Q: What does r²SCAN give for Hf2Fe2Ir2GaAl (P-4m2)?
A: The number of electrons in occupied 5d states per Hf atom is 3.1, the occupied Hf 5d band centre relative to the VBM is -3.37 eV, the number of electrons in occupied 3d states per Fe atom is 7.0, the occupied Fe 3d band centre relative to the VBM is -1.54 eV, the number of electrons in occupied 5d states per Ir atom is 8.0 and the occupied Ir 5d band centre relative to the VBM is -3.71 eV.

Q: What does r²SCAN give for Sr2Zn3AlSn4 (P-4m2)?
A: The formation enthalpy is -0.37 eV/atom.